Calculated properties

Calculations on the In₀.₃₁₂₅Ga₀.₆₈₇₅As₀.₁₈₇₅P₀.₈₁₂₅/In₀.₁₂₅Al₀.₀₆₂₅Ga₀.₈₁₂₅As₀.₃₁₂₅P₀.₆₈₇₅ heterojunction, (001) orientation, at the in-plane lattice constant of GaAs with HSE06 with spin–orbit coupling yield an electron barrier from the first layer into the second of 0.104 eV, a hole barrier from the first layer into the second of -0.077 eV, a calculated first layer's gap of 1.790 eV and a calculated second layer's gap of 1.817 eV.
Calculations on the InₓAl₁₋ₓAs (x = 0.0625)/Ge heterojunction, (110) orientation, at the in-plane lattice constant of GaAs with HSE06 with spin–orbit coupling (remark: this method failed a lab check: barrier for electrons) yield an electron barrier from the first layer into the second of -0.030 eV.
Calculations on the CaHfₓSn₁₋ₓO₃ (x = 0.25)/SrSnO₃ heterojunction, (001) orientation, at the in-plane lattice constant of CaHf₀.₂₅Sn₀.₇₅O₃ with a dielectric-dependent hybrid with spin–orbit coupling (remark: this method failed a lab check: barrier for electrons) yield an electron barrier from the first layer into the second of -1.226 eV.
Calculations on the GaP/InₓAl₁₋ₓP (x = 0.125) heterojunction, (110) orientation, at the in-plane lattice constant of GaP with HSE06 with spin–orbit coupling yield an electron barrier from the first layer into the second of -0.590 eV, a hole barrier from the first layer into the second of 0.385 eV, a calculated first layer's gap of 2.218 eV and a calculated second layer's gap of 2.013 eV.
With HSE06 with spin–orbit coupling, we obtain for Si0.15625Ge0.84375/Si0.46875Ge0.53125 on Si0.15625Ge0.84375(001) an electron barrier from the first layer into the second of -0.313 eV, a hole barrier from the first layer into the second of 0.190 eV, a calculated first layer's gap of 0.903 eV and a calculated second layer's gap of 0.779 eV.
Calculations on Y0.5Bi0.5ScO3/SrTiO3 on BiAl0.75Y0.25O3(001) with a dielectric-dependent hybrid with spin–orbit coupling (remark: this method failed a lab check: barrier for electrons) yield an electron barrier from the first layer into the second of -1.721 eV.
With HSE06 with spin–orbit coupling, we obtain for the AlSb/AlₓGa₁₋ₓSb (x = 0.5) heterojunction, (001) orientation, at the in-plane lattice constant of InAs an electron barrier from the first layer into the second of -0.013 eV, a hole barrier from the first layer into the second of -0.229 eV, a calculated first layer's gap of 1.419 eV and a calculated second layer's gap of 1.177 eV.
Calculations on the Sr₀.₅Pb₀.₅Zr₀.₂₅Ti₀.₇₅O₃/CaZrₓSn₁₋ₓO₃ (x = 0.25) heterojunction, (001) orientation, at the in-plane lattice constant of Sr₀.₅Pb₀.₅Zr₀.₂₅Ti₀.₇₅O₃ with a dielectric-dependent hybrid with spin–orbit coupling (remark: this method failed a lab check: barrier for electrons) yield an electron barrier from the first layer into the second of 1.295 eV.